Computed values

r2SCAN+rVV10 run on SrVO3(001)/PbTiO3(001)/SrRuO3(001) stack, listed top to bottom, with both electrodes SrO-terminated and tetragonal P4mm PbTiO3, short-circuited, 17 cation planes thick, ending in TiO2, cubic perovskite SrRuO3 and cubic perovskite SrVO3 strained to fit the film, abrupt single-domain model, polarized away from the top interface, reached by spontaneous reversal from the opposite polarity, at the interface that the polarization points toward (remark: not checked against measurements; the film reconstructed here) finished: number of contacts per unit area between film Ti and electrode Sr atoms = 26.6 per nm², length of the shortest contact between titanium in the film and strontium in the electrode = 3.43 angstrom, average Ti(film)–Sr(electrode) contact distance = 3.43 angstrom, number of contacts per unit area between film Pb and electrode Sr atoms = 6.6 per nm², length of the shortest contact between lead in the film and strontium in the electrode = 4.00 angstrom, average Pb(film)–Sr(electrode) contact distance = 4.00 angstrom